First-principles data

| crystal | symmetry | system | method | remark | result |
|---|---|---|---|---|---|
| W | Im-3m, No. 229 | ordered alloy with Rh substituting for 1 of 16 W atoms, neutral W15Rh supercell, space group Pm-3m, uniaxial tension along [100], transverse stresses relaxed | DFT (PBEsol) | - | σ_true at 13.8% tensile strain 23.0 GPa; σ_true at 15% tensile strain 22.0 GPa |
| NbN | Fm-3m, No. 225 | strained along the (111) plane normal, no lateral cell relaxation | DFT (r2SCAN) | in r2SCAN the structure is unstable, or nearly so, even before it's strained | σ_true at 54% tensile strain 85.3 GPa; σ_true at 57% tensile strain 84.5 GPa; σ_true at 60% tensile strain 83.2 GPa |
| Ru | Fm-3m, No. 225 | uniaxial tension along [111] superimposed on a constant hydrostatic tensile stress of 2 GPa, other stress components relaxed, stress and strain relative to the hydrostatic state | DFT (r2SCAN) | past the first instability in r2SCAN | σ_true at 5% tensile strain 25.4 GPa; σ_true at 7.5% tensile strain 34.7 GPa; σ_true at 10% tensile strain 41.6 GPa; σ_true at 12.5% tensile strain 46.4 GPa; σ_true at 15% tensile strain 49.2 GPa; σ_true at 17.5% tensile strain 50.3 GPa |
| AlCo | Pm-3m, No. 221 | tensile axis ∥ [100], all other σij = 0 | DFT (PBEsol) | past the first instability in r2SCAN | σ_true at 27.5% tensile strain 23.1 GPa; σ_true at 30% tensile strain 25.3 GPa; σ_true at 32.5% tensile strain 27.9 GPa; σ_true at 35% tensile strain 30.6 GPa; σ_true at 37.5% tensile strain 33.3 GPa; σ_true at 40% tensile strain 35.8 GPa |